DFT results

Q: What does Meep, on r2SCAN give for ScPdZn (Cmcm)?
A: The extinction ratio of the wire-grid polariser at a wavelength of 365 nm is 22.1 dB and the wire-grid transmission for the passed polarisation at 365 nm is 65 %.

Q: What does Meep, on r2SCAN give for Pr2BiTe (I4_1/amd)?
A: The extinction ratio of the wire-grid polariser at a wavelength of 365 nm is 23.4 dB and the wire-grid transmission for the passed polarisation at 365 nm is 67 %.

Q: What does Meep, on r2SCAN give for Fe5Co4Ge (R-3m)?
A: The extinction ratio of the wire-grid polariser at a wavelength of 365 nm is 31.5 dB and the wire-grid transmission for the passed polarisation at 365 nm is 67 %.

Task: estimate the Meep, on r2SCAN result for Sr2Pd4Sn3 (Cmce).
Answer: extinction ratio of the wire-grid polariser at a wavelength of 365 nm 16.9 dB and wire-grid transmission for the passed polarisation at 365 nm 62 %

Q: What does Meep, on r2SCAN give for Sc5GeS4 (I4/m)?
A: The extinction ratio of the wire-grid polariser at a wavelength of 365 nm is 15.7 dB and the wire-grid transmission for the passed polarisation at 365 nm is 65 %.

Task: estimate the Meep, on r2SCAN result for BaNiS2 (P4/nmm) (gap: HSE06, wavelength: 365, period: 100, width: 30, height: 150).
Answer: extinction ratio of the wire-grid polariser at a wavelength of 365 nm 10.4 dB and wire-grid transmission for the passed polarisation at 365 nm 74 %

Q: What does Meep, on r2SCAN give for Pd3InSn (Cmcm)?
A: The extinction ratio of the wire-grid polariser at a wavelength of 365 nm is 18.0 dB and the wire-grid transmission for the passed polarisation at 365 nm is 64 %.

Task: estimate the Meep, on r2SCAN result for ordered ScSe0.8S0.2 (I4/m).
Answer: extinction ratio of the wire-grid polariser at a wavelength of 365 nm 6.7 dB and wire-grid transmission for the passed polarisation at 365 nm 80 %

Task: estimate the Meep, on r2SCAN result for Tm4NiHg (F-43m).
Answer: extinction ratio of the wire-grid polariser at a wavelength of 365 nm 22.0 dB and wire-grid transmission for the passed polarisation at 365 nm 66 %

Q: What does Meep, on r2SCAN give for Zr6Cu16Al7 (Fm-3m)?
A: The extinction ratio of the wire-grid polariser at a wavelength of 365 nm is 23.2 dB and the wire-grid transmission for the passed polarisation at 365 nm is 65 %.

Q: What does Meep, on r2SCAN give for Sc5AsSe4 (Immm)?
A: The extinction ratio of the wire-grid polariser at a wavelength of 365 nm is 13.3 dB and the wire-grid transmission for the passed polarisation at 365 nm is 72 %.

Q: What does Meep, on r2SCAN+U with the gap of HSE06 give for CrTiTaO6 (P-42_1m)?
A: The extinction ratio of the wire-grid polariser at a wavelength of 365 nm is 0.9 dB and the wire-grid transmission for the passed polarisation at 365 nm is 95 %.

Task: estimate the Meep, on r2SCAN result for FeCo5Al4 (R-3m).
Answer: extinction ratio of the wire-grid polariser at a wavelength of 365 nm 20.8 dB and wire-grid transmission for the passed polarisation at 365 nm 64 %

Q: What does Meep, on PBEsol give for Cu2HfGa (P6_3/mmc) (gap: HSE06, wavelength: 365, period: 100, width: 30, height: 150)?
A: The extinction ratio of the wire-grid polariser at a wavelength of 365 nm is 34.9 dB and the wire-grid transmission for the passed polarisation at 365 nm is 65 %.

Q: What does Meep, on r2SCAN give for Er5Bi2 (Cmcm)?
A: The extinction ratio of the wire-grid polariser at a wavelength of 365 nm is 29.8 dB and the wire-grid transmission for the passed polarisation at 365 nm is 65 %.

Q: What does Meep, on r2SCAN with the gap of HSE06 give for Sc2IrO6 (P4_2/mnm)?
A: The extinction ratio of the wire-grid polariser at a wavelength of 365 nm is 17.1 dB and the wire-grid transmission for the passed polarisation at 365 nm is 70 %.

Task: estimate the Meep, on r2SCAN result for Heusler Fe2TiGa (gap: HSE06, wavelength: 365, period: 100, width: 30, height: 150).
Answer: extinction ratio of the wire-grid polariser at a wavelength of 365 nm 40.3 dB and wire-grid transmission for the passed polarisation at 365 nm 64 %

Q: What does Meep, on r2SCAN give for BaMg4Si3 (P4/mmm)?
A: The extinction ratio of the wire-grid polariser at a wavelength of 365 nm is 38.0 dB and the wire-grid transmission for the passed polarisation at 365 nm is 65 %.

Q: What does Meep, on r2SCAN give for Dy3TlS (Pnma)?
A: The extinction ratio of the wire-grid polariser at a wavelength of 365 nm is 16.8 dB and the wire-grid transmission for the passed polarisation at 365 nm is 64 %.

Task: estimate the Meep, on r2SCAN result for Pd6SnSb (P4/mmm).
Answer: extinction ratio of the wire-grid polariser at a wavelength of 365 nm 21.1 dB and wire-grid transmission for the passed polarisation at 365 nm 64 %

Task: estimate the Meep, on r2SCAN with the gap of HSE06 result for CaV2O5 (Pmmn).
Answer: extinction ratio of the wire-grid polariser at a wavelength of 365 nm 0.8 dB and wire-grid transmission for the passed polarisation at 365 nm 94 %

Task: estimate the Meep, on r2SCAN with the gap of HSE06 result for BaW2O6 (C2/m).
Answer: extinction ratio of the wire-grid polariser at a wavelength of 365 nm 3.9 dB and wire-grid transmission for the passed polarisation at 365 nm 85 %

Q: What does Meep, on r2SCAN give for MnRh4Zn3 (Pmmm)?
A: The extinction ratio of the wire-grid polariser at a wavelength of 365 nm is 28.0 dB and the wire-grid transmission for the passed polarisation at 365 nm is 67 %.

Task: estimate the Meep, on r2SCAN result for Heusler Co2FeGe.
Answer: extinction ratio of the wire-grid polariser at a wavelength of 365 nm 30.1 dB and wire-grid transmission for the passed polarisation at 365 nm 66 %